Formula & Case & Theory & Remark & Result \\
\hline
chlorinated (-111) facet of m-HfO2 carrying 9.2 Cl per square nanometre & ligand transfer Cl* + Zn(CH3)2 → CH3* + ZnCl(CH3), which hands CH3 to a top Hf atom (originally bonded to 4 O and 3 Cl), 1.31 nm² slab cell & rev-vdW-DF2//r²SCAN+rVV10 & r2SCAN+rVV10 missed its lab check on barriers; includes the strain of a crowded layer; the product has a lower form & max_(i<j) (Ej − Ei) along the reaction path, including desorption 1.64 eV \\
inward diffusion of H at the Si/Ti-terminated C54-TiSi2(131) surface & axes a < b < c, 1.4 H atoms/nm², from its most stable site up to 2.15 Å deep to that 2.15 to 4.3 Å deep & BEEF-vdW on rescaled rev-vdW-DF2 geometries & not checked against measurements & overall activation energy (no ZPE) 0.39 eV \\